DFT results

Crystal & Symmetry & System & Method & Result \\
\hline
MgZnSiO4 & C2/m & B substituting for Si, 1 in 4 & Hartree-Fock & net spin magnetization integrated over the cell 1 μ_B; maximum atom-resolved spin moment 0.722 μ_B \\
V2Pd & #227 & neutral missing vanadium atom (Va_V), 24-site supercell, μ_Pd at the Pd-rich limit & PBEsol & ΔE_f 0.60 eV \\